Simulation summary

The (10-14) surface of Au2Cd3 in R-3m was studied in r²SCAN, where its workfunction equals 4.09 eV.